Calculated properties

[one-shot HSE06 on r2SCAN+rVV10 orbitals and geometries] a free-standing (100) film of 7 cation layers cut from antipolar orthorhombic (Pbca) ZrO2, indexed on a 10.1 × 5.3 × 5.1 Å cell, bare (remark: this method missed its lab check; the k-mesh can miss a band edge): bulk-referenced ionization potential on the side with the higher vacuum level = 8.56 eV, bulk-based ionization potential (IP) of the surface with lower E_vac = 8.45 eV
[one-shot HSE06 on r2SCAN+rVV10 orbitals and geometries] a free-standing (001) film of 4 cation layers cut from tetragonal (P42/nmc) Hf0.5Zr0.5O2, indexed on a 3.6 × 3.6 × 5.2 Å cell, Hf and Zr in alternate planes, in-plane lattice relaxed, with areas as cut, bare (remark: not checked against measurements; the film left that phase as it relaxed, and what it became depends on the search; the k-mesh can miss a band edge): ionization energy averaged over both surfaces = 9.26 eV, mean electron affinity of the two faces = 3.39 eV, calculated band gap Eg (counting any surface states) = 5.9 eV
[one-shot HSE06 on r2SCAN+rVV10 orbitals and geometries] substrate-free HfO2 film with a thickness of 12 cation layers, cut parallel to the (101) plane of the polar Pca21 crystal, polar c axis, OH⁻ groups added to the positive face and H⁺ ions to the negative face, 1 of each per 36 Å² surface cell (remark: this method missed its lab check; sensitive to the arrangement of H; the k-mesh can miss a band edge): IE from the bulk valence band edge (P⁺ face) = 7.14 eV, ionisation energy I from bulk Ev at the surface with negative bound charge = 6.73 eV